Simulation summary

Task: estimate the r2SCAN result for the (11-1) facet of Pb3V2O8 (lead vanadium oxide) (P21/c).
Answer: surface energy per unit area 0.4 J m⁻²

Q: What does r²SCAN+rVV10 give for the (01-18) facet of Bi2TeS2 (R3m)?
A: The surface energy per unit area is 0.4 J m⁻².

Task: estimate the r2SCAN result for the (102) facet of chalcopyrite BeSiAs2.
Answer: surface energy per unit area 1.1 J m⁻²

Task: estimate the r2SCAN result for the (131) facet of Ti5TaN6 (titanium tantalum nitride) (C2/m).
Answer: surface energy per unit area 1.5 J m⁻²

Q: What does r²SCAN+rVV10 give for the (111) facet of RbTlS4 (rubidium thallium sulfide) (P1)?
A: The surface energy per unit area is 0.2 J m⁻².

Q: What does r²SCAN+rVV10 give for the (010) facet of AlZnSbTe (Pmn21)?
A: The surface energy per unit area is 0.4 J m⁻².

Q: What does r²SCAN+rVV10 give for the (100) facet of intermetallic Sc2AgAl (P4/mmm)?
A: The surface energy per unit area is 1.7 J m⁻².

Q: What does r2SCAN give for the (012) facet of Ti4CN2 (Cmcm)?
A: The surface energy per unit area is 2.2 J m⁻².